Computed values

compound	symmetry	system	functional	remark	result
MoSn2	P6222	-1.6% biaxial strain in the (0001) plane	SevenNet-l3i5 (machine-learned potential)	-	cell volume per atom 19.9 Å^3/atom
FeB-type HfSi	-	under biaxial strain of +1% in the (001) plane	AM05	-	mean density of states in a window of roughly ±0.2 eV centred on E_F 0.221 states/eV per atom
GaSbSe2Te	R3m	-	PBE+D3(BJ)	-	cell volume per atom 25.3 Å^3/atom
PdPtP	P-62m	-	PET-OMat-S (machine-learned potential)	without LO-TO splitting	maximum zone-center phonon frequency (no LO-TO splitting) 359 cm⁻¹